Q: What does r2SCAN+rVV10 give for Sb2TeS2 in C2/m, No. 12?
A: The density is 4.98 g/cm³, the energy above competing phases is 34 meV/atom and the cohesive energy is 3.05 eV/atom.

Task: estimate the r2SCAN+rVV10 result for La4SbTe7 in P-4m2, No. 115.
Answer: density 6.88 g/cm³, energy above competing phases 1 meV/atom, cohesive energy 4.71 eV/atom and states at Fermi level 0.16 per eV per atom

Q: What does r2SCAN give for gadolinium vanadium oxide (GdVO4) in I41/a, No. 88?
A: The density is 6.18 g/cm³, the energy above competing phases is 22 meV/atom and the cohesive energy is 6.57 eV/atom.
As measured, GdVO4 (I41/amd) has a density of 5.47 g/cm³ (single crystal).

Task: estimate the r2SCAN result for OsGa3 intermetallic in P42/mnm, No. 136.
Answer: density 9.30 g/cm³, energy above competing phases -144 meV/atom and cohesive energy 4.45 eV/atom

Task: estimate the r2SCAN result for calcium nickel silicide (CaNi2Si) in P63/mmc, No. 194.
Answer: density 4.61 g/cm³, energy above competing phases -29 meV/atom, cohesive energy 4.56 eV/atom and states at Fermi level 0.54 per eV per atom

Task: estimate the r2SCAN result for Tb3Co7Be2 intermetallic in R-3m, No. 166.
Answer: density 8.97 g/cm³, energy above competing phases 15 meV/atom and states at Fermi level 0.62 per eV per atom

Q: What does r2SCAN give for magnesium palladium antimonide (Mg2Pd5Sb) in Pbam, No. 55?
A: The density is 9.15 g/cm³, the energy above competing phases is -56 meV/atom, the cohesive energy is 3.95 eV/atom and the states at Fermi level is 0.39 per eV per atom.

Task: estimate the r2SCAN+U result for copper chromium oxide (Cu6CrO8) in Fm-3m, No. 225.
Answer: density 5.07 g/cm³ and energy above competing phases 118 meV/atom

Q: What does r2SCAN+rVV10 give for mercury tin arsenide (HgSn2As2) in R-3m, No. 166?
A: The density is 7.92 g/cm³, the energy above competing phases is 60 meV/atom, the cohesive energy is 2.77 eV/atom and the states at Fermi level is 0.32 per eV per atom.

Task: estimate the r2SCAN result for DyNi4As2 in P42/mnm.
Answer: density 9.41 g/cm³, energy above competing phases 6 meV/atom and states at Fermi level 0.71 per eV per atom

Task: estimate the r2SCAN+U result for tin vanadium oxide (SnV3O8) in P1, No. 1.
Answer: density 5.34 g/cm³ and energy above competing phases 32 meV/atom

Task: estimate the r2SCAN+rVV10 result for Sc4SiTe3 in P2/c.
Answer: density 5.08 g/cm³, energy above competing phases 3 meV/atom, cohesive energy 4.90 eV/atom and states at Fermi level 0.45 per eV per atom

Q: What does r2SCAN+rVV10 give for Tb3CuSnSe7 in P63?
A: The density is 6.99 g/cm³ and the energy above competing phases is 8 meV/atom.
Experiment gives Tb3CuSnSe7 (P63) a density of 7.0319 g/cm³ (hexagonal, calculated from lattice parameters).

Q: What does r2SCAN give for kesterite SnZnNa2S4?
A: The density is 3.03 g/cm³, the energy above competing phases is 29 meV/atom and the cohesive energy is 3.32 eV/atom.

Q: What does r2SCAN give for ZnCdSeS in I212121, No. 24?
A: The density is 5.03 g/cm³, the energy above competing phases is 35 meV/atom and the cohesive energy is 2.84 eV/atom.

Task: estimate the r2SCAN result for lithium praseodymium telluride (LiPrTe) in P4/nmm, No. 129.
Answer: density 5.95 g/cm³, energy above competing phases 61 meV/atom and states at Fermi level 0.49 per eV per atom

Task: estimate the r2SCAN result for Mn3In2Cl8 in C2/m.
Answer: density 3.08 g/cm³, energy above competing phases 21 meV/atom and cohesive energy 3.32 eV/atom

Task: estimate the r2SCAN+rVV10 result for BaSrZn in P4/nmm.
Answer: density 4.08 g/cm³, energy above competing phases 8 meV/atom, cohesive energy 2.08 eV/atom and states at Fermi level 0.91 per eV per atom

Task: estimate the rev-vdW-DF2 result for InAsTe3 in P21/m.
Answer: density 6.34 g/cm³, energy above competing phases 14 meV/atom and states at Fermi level 0.12 per eV per atom

Q: What does r2SCAN give for ZnBeGe2As4 in I-4, No. 82?
A: The density is 5.09 g/cm³, the energy above competing phases is 9 meV/atom and the cohesive energy is 3.28 eV/atom.

Q: What does r2SCAN give for spinel CuRh2S4 in Fd-3m?
A: The density is 5.60 g/cm³, the energy above competing phases is -46 meV/atom, the cohesive energy is 4.38 eV/atom and the states at Fermi level is 0.75 per eV per atom.
As measured, it has a density of 5.48 g/cm³ (cuprorhodisite).

Task: estimate the r2SCAN result for Zr11VO24 in P1.
Answer: density 5.67 g/cm³, energy above competing phases 22 meV/atom and cohesive energy 7.39 eV/atom

Q: What does r2SCAN give for ZrRhIn5 intermetallic in P4/mmm, No. 123?
A: The density is 8.40 g/cm³, the energy above competing phases is 5 meV/atom and the states at Fermi level is 0.37 per eV per atom.

Task: estimate the r2SCAN result for ErV4Al8 intermetallic in I4/mmm, No. 139.
Answer: density 4.48 g/cm³ and states at Fermi level 0.23 per eV per atom

Task: estimate the r2SCAN+D4 result for rhombohedral Sb2Te3 in R-3m.
Answer: density 6.28 g/cm³ and energy above competing phases -36 meV/atom
Experiment gives it a density of 6.5 g/cm³ (300 K).

Task: estimate the r2SCAN result for perovskite RhLaO3.
Answer: density 7.68 g/cm³, energy above competing phases -70 meV/atom and cohesive energy 5.97 eV/atom
In experiments on it, the density is 7.866 g/cm³ (perovskite, from unit-cell volume).

Q: What does r2SCAN give for Sc3Te2S2 in R-3m, No. 166?
A: The density is 4.51 g/cm³, the energy above competing phases is 122 meV/atom, the cohesive energy is 4.94 eV/atom and the states at Fermi level is 0.26 per eV per atom.

Task: estimate the r2SCAN+U result for Ca3Fe2Re2O12 in P1.
Answer: density 5.83 g/cm³ and energy above competing phases 29 meV/atom

Q: What does r2SCAN+rVV10 give for Zr2GeTe in R3m, No. 160?
A: The density is 7.07 g/cm³, the energy above competing phases is 19 meV/atom, the cohesive energy is 5.60 eV/atom and the states at Fermi level is 0.10 per eV per atom.

Q: What does r2SCAN give for La4O4Se2S in Amm2, No. 38?
A: The density is 5.90 g/cm³, the energy above competing phases is 2 meV/atom and the cohesive energy is 6.32 eV/atom.

Q: What does r2SCAN+rVV10 give for sodium indium sulfide (NaInS2) in R-3m, No. 166?
A: The density is 4.07 g/cm³, the energy above competing phases is -82 meV/atom and the cohesive energy is 3.60 eV/atom.

Task: estimate the r2SCAN result for Y2HfO5 in Cmcm.
Answer: density 5.84 g/cm³, energy above competing phases 50 meV/atom and cohesive energy 7.43 eV/atom